Simulation summary

compound & symmetry & case & functional & surface energy σ [J m⁻²] \\
\hline
Mo4N3 & C2/m & (100) surface & r2SCAN & 1.81 \\
In$_{4}$PdLa(150) surface & Cmcm, #63 & - & r2SCAN & 0.84 \\
RhYGe$_{2}$(100) surface & Immm, #71 & - & r2SCAN & 1.50 \\
NbAsO4 & Pnna & (010) surface & r2SCAN & 0.00 \\
MgZn7In8P8S8 & P1 & (111) surface & r2SCAN & 0.70 \\
La3PdCu3 & Imm2 & (001) surface & r2SCAN & 0.62 \\
lanthanum heptatantalate (LaTa$_{7}$O$_{19}$) & P-6c2, #188 & (10-12) facet & r2SCAN & 1.29 \\
orthorhombic lanthanum titanium trioxide(001) surface & - & - & r2SCAN+rVV10 & 1.42 \\
Ga$_{3}$Pt$_{2}$Ba(130) surface & Cmcm, #63 & - & r2SCAN & 0.87 \\
ZrSeCl(001) surface & Pmmn, #59 & - & r2SCAN+rVV10 & 0.14 \\
Pb$_{2}$GaSb(112) surface & I-42d, #122 & - & r2SCAN+rVV10 & 0.47 \\
Sn$_{2}$Cu$_{9}$Y(210) surface & P4/mbm, #127 & - & r2SCAN & 1.42 \\
GaNi$_{2}$Ti$_{2}$(112) surface & P4$_{2}$/mnm, #136 & spin polarization neglected & r2SCAN & 2.10 \\
Be$_{2}$Mn(11-22) surface & P6$_{3}$/mmc, #194 & - & r2SCAN & 2.68 \\
Sb$_{2}$AsTe(02-21) surface & R-3m, #166 & - & r2SCAN+rVV10 & 0.27 \\
SnBeAsP(010) surface & Cc, #9 & - & r2SCAN & 0.89 \\